{"compound": "B2 TiRu", "system": "point defect Rh_Ti, site fraction 1/16", "method": "rev-vdW-DF2", "remark": "doubtful: it includes the strain energy of another functional's geometry", "ΔE_sub [eV]": 2.44}
{"compound": "rhombohedral RbKPb2I6", "space_group": "R3", "system": "point defect Te_I (site 1 of 2), site fraction 1/18", "method": "r2SCAN meta-GGA", "ΔE_sub [eV]": 2.09}
{"compound": "tetragonal zirconium monosulfide (ZrS)", "space_group": "P4/nmm", "system": "point defect Bi_Zr, site fraction 1/16", "method": "OFR2", "ΔE_sub [eV]": 3.52}
{"compound": "A15 Ti3Au", "system": "point defect Ta_Ti, site fraction 1/24", "method": "r2SCAN meta-GGA", "ΔE_sub [eV]": 0.31}
{"compound": "orthorhombic MgCuSb", "space_group": "Pnma", "system": "point defect Bi_Sb, site fraction 1/16", "method": "PET-OMat-S (machine-learned potential)", "ΔE_sub [eV]": 0.59}
{"compound": "cubic niobium monoxide (NbO)", "space_group": "Pm-3m", "system": "point defect Er_Nb, site fraction 1/12", "method": "SevenNet-l3i5 (machine-learned potential)", "ΔE_sub [eV]": -1.12}
{"compound": "trigonal Hf3Ti3GeSi2", "space_group": "P31m", "system": "point defect Ta_Hf, site fraction 1/9", "method": "HSE06 hybrid DFT", "ΔE_sub [eV]": 0.21}
{"compound": "tetragonal MnIr3", "space_group": "I4/mmm", "system": "point defect Mg_Mn, site fraction 1/8", "method": "PET-OMat-S (machine-learned potential)", "ΔE_sub [eV]": 0.10}
{"compound": "cubic SiC2N4", "space_group": "Pn-3m", "system": "point defect Li_C, site fraction 1/16", "method": "DFT (PBEsol)", "ΔE_sub [eV]": 4.93}
{"compound": "tetragonal MnFeNi6", "space_group": "P4/mmm", "system": "point defect Co_Ni (next to 2 Fe, 2 Mn and 8 Ni), site fraction 1/24", "method": "PET-OMat-S (machine-learned potential)", "ΔE_sub [eV]": 0.18}
{"compound": "rhombohedral barium bismuthate", "space_group": "R-3", "system": "point defect Zn_Bi (site 2 of 2), site fraction 1/6", "method": "HSE06 hybrid DFT", "remark": "doubtful: the cell isn't fully relaxed", "ΔE_sub [eV]": 0.27}
{"compound": "tetragonal YPd6Sb", "space_group": "P4/mmm", "system": "point defect In_Sb, site fraction 1/4", "method": "r2SCAN meta-GGA", "ΔE_sub [eV]": -0.81}